Computed values

Compound  Symmetry  System  Method  Remark  Isotropic average of the lattice thermal conductivity tensor at 150 K (Boltzmann transport, r2SCAN meta-GGA) [W m-1 K-1]  Lowest directional κL at 150 K (r2SCAN, phonon BTE) [W m-1 K-1]  κL anisotropy (max/min) at 150 K from the r²SCAN phonon BTE
AgCuHgGeTe4  I-4, no. 82  temperature: 150  Boltzmann equation in r²SCAN+rVV10  without scattering by electrons  2.99  2.97  1.01